cesium iron bromide (Cs<sub>3</sub>FeBr<sub>5</sub>) (I4/mcm), bismuth atom occupying an iron lattice site (Bi<sub>Fe</sub>), 1 in 4 | SOGGA (remark: doubtful: the moment doesn't fit the electron count, so bands are partly filled on this k-mesh) | total spin moment m<sub>s</sub> of the cell 11.95 μB | largest atomic spin magnetic moment 3.396 μB
In2Ga4P3Sb3 (P3m1), neutral P vacancy (next to 1 Ga and 3 In), 48-atom cell | MS-B86bl (remark: doubtful) | total spin moment m<sub>s</sub> of the cell 0.333 μB | largest atomic spin magnetic moment 0.032 μB
half-Heusler PtTiGe, chromium atom occupying a titanium lattice site (Cr<sub>Ti</sub>), 25% Cr | r2SCAN meta-GGA | total spin moment m<sub>s</sub> of the cell 2 μB | largest atomic spin magnetic moment 3.169 μB
rubidium chromium tin selenide (RbCrSnSe<sub>4</sub>) (Pm), bismuth atom occupying a tin lattice site (Bi<sub>Sn</sub>), 1 in 4 | DFT (PBEsol) | total spin moment m<sub>s</sub> of the cell 11 μB | largest atomic spin magnetic moment 2.759 μB
chalcopyrite ZnGeP2 (I-42d), Ni substituting for Zn, 1 in 8 | HSE06 hybrid DFT (remark: doubtful) | total spin moment m<sub>s</sub> of the cell 0.250 μB | largest atomic spin magnetic moment 0.265 μB
rubidium chromium hydride (Rb<sub>2</sub>CrH<sub>5</sub>) (P4/mmm), cobalt atom occupying a chromium lattice site (Co<sub>Cr</sub>), 1 in 4 | DFT (PBEsol) (remark: not the ground state) | total spin moment m<sub>s</sub> of the cell 9 μB | largest atomic spin magnetic moment 2.281 μB
sodium cadmium gallium oxide (NaCd<sub>2</sub>GaO<sub>4</sub>) (I-42m), neutral sodium vacancy (V<sub>Na</sub>), 40-atom cell | optPBE-vdW | total spin moment m<sub>s</sub> of the cell 0.916 μB | largest atomic spin magnetic moment 0.074 μB
BGO (bismuth germanate), titanium atom occupying a bismuth lattice site (Ti<sub>Bi</sub>), 1 in 8 | DFT (PBEsol) | total spin moment m<sub>s</sub> of the cell 1 μB | largest atomic spin magnetic moment 0.631 μB
lithium magnesium silicide (Li<sub>2</sub>MgSi) (F-43m), neutral magnesium vacancy (V<sub>Mg</sub>), 64-atom cell | LAK (remark: doubtful: the moment doesn't fit the electron count, so bands are partly filled on this k-mesh) | total spin moment m<sub>s</sub> of the cell 1.75 μB | largest atomic spin magnetic moment 0.053 μB
SbTe (P-3m1), Ti substituting for Sb (site 3 of 3), 1 in 18 | rVV10 (remark: doubtful) | total spin moment m<sub>s</sub> of the cell 0.469 μB | largest atomic spin magnetic moment 0.120 μB
MgCu2SiSe4 (Pmn21), Bi substituting for Si, 1 in 4 | DFT-LDA (remark: doubtful) | total spin moment m<sub>s</sub> of the cell 0.350 μB | largest atomic spin magnetic moment 0.059 μB
Te<sub>4</sub>O<sub>9</sub> (R-3), copper atom occupying a tellurium lattice site (Cu<sub>Te</sub>) (6-fold site), 1 in 8 | LDA+U (remark: doubtful) | total spin moment m<sub>s</sub> of the cell 0.495 μB | largest atomic spin magnetic moment 0.031 μB
Ag2PbSnCl6 (R3), Zn substituting for Ag (site 2 of 2), 25% Zn | r2SCAN meta-GGA (remark: doubtful: the moment doesn't fit the electron count, so bands are partly filled on this k-mesh) | total spin moment m<sub>s</sub> of the cell 0.553 μB | largest atomic spin magnetic moment 0.112 μB
cesium magnesium hydride (CsMgH<sub>3</sub>) (R-3m), sodium atom occupying a magnesium lattice site (Na<sub>Mg</sub>) (site 1 of 2), 8.33% Na | HSE06 hybrid DFT (remark: doubtful) | total spin moment m<sub>s</sub> of the cell 1 μB
barium manganese oxide (Ba<sub>2</sub>MnO<sub>3</sub>) (C2/c), strontium atom occupying a barium lattice site (Sr<sub>Ba</sub>) (site 2 of 2), 1 in 8 | r2SCAN meta-GGA (remark: not the ground state) | total spin moment m<sub>s</sub> of the cell 20 μB | largest atomic spin magnetic moment 4.020 μB
Na2TiTeO6 (R3), neutral Te vacancy, 40-atom cell | PBEsol+SOC | total spin moment m<sub>s</sub> of the cell 6 μB | largest atomic spin magnetic moment 0.789 μB | highest atom-resolved orbital moment m<sub>L</sub> in absolute value 0.006 μB